Computed values

## L12 CrPt3 (Pm-3m), Re substituting for Cr, 1 in 8
r2SCAN results
density of states N(E) averaged over approximately E_F ± 0.4 eV: 1.004 states/eV per atom
spin polarization ratio near the Fermi energy: 48.60 %
total magnetization of the cell: 22.79 μ_B
largest atomic spin magnetic moment: 3.325 μ_B

## Hf₁₅Te₁₁Br (Cm, No. 8)
HSE06 results
density of states N(E) averaged over approximately E_F ± 0.4 eV: 0.442 states/eV per atom

## Ti₈N₄O (P4̄m2, No. 115), neutral Va_Ti (next to 3 N and 1 O), 26-site supercell
PBEsol results
remark: doubtful: the average over energy may be far from the value at the Fermi level itself, and can even change the other way
density of states N(E) averaged over approximately E_F ± 0.4 eV: 0.575 states/eV per atom

## V₂Te (P4/nmm, No. 129), S_Te, 1/8 substitution
rVV10 results
density of states N(E) averaged over approximately E_F ± 0.4 eV: 0.871 states/eV per atom

## Fe₅Al₃B₂ (P4/mbm, No. 127)
PBEsol results
density of states N(E) averaged over approximately E_F ± 0.4 eV: 0.910 states/eV per atom
spin polarization ratio near the Fermi energy: -57.15 %
largest atomic spin magnetic moment: 0.840 μ_B

## Zr₃Pt₄ (R3̄, No. 148), Pd_Pt (site 1 of 3), 1/16 substitution
HSE03 results
density of states N(E) averaged over approximately E_F ± 0.4 eV: 0.494 states/eV per atom

## Ca₂MgCu₄Si₃ (P4̄m2, No. 115)
LDA results
density of states N(E) averaged over approximately E_F ± 0.4 eV: 0.394 states/eV per atom

## Ir₃RhAl₆ (P3m1, No. 156), neutral Va_Al (site 1 of 6), 30-site supercell
OFR2 results
density of states N(E) averaged over approximately E_F ± 0.4 eV: 0.441 states/eV per atom

## Sc₂PdAu (P4/mmm, No. 123)
HSE06 results
density of states N(E) averaged over approximately E_F ± 0.4 eV: 0.527 states/eV per atom

## Sr₇Au₃ (P6₃mc, No. 186)
PBEsol results
density of states N(E) averaged over approximately E_F ± 0.4 eV: 0.802 states/eV per atom

## Cr₄Ru₈Be₃Sn (Pm3̄m, No. 221)
r2SCAN results
density of states N(E) averaged over approximately E_F ± 0.4 eV: 0.710 states/eV per atom
spin polarization ratio near the Fermi energy: 45.66 %
VRH shear modulus G: 105.4 GPa
Hill Young's modulus E_H: 275.4 GPa
ω_max(Γ) of the simulation cell: 394.6 cm^-1
largest atomic spin magnetic moment: 1.735 μ_B

## BaZnIn3 (I4mm), neutral Ba vacancy, 25-atom cell
MS0 results
density of states N(E) averaged over approximately E_F ± 0.4 eV: 0.404 states/eV per atom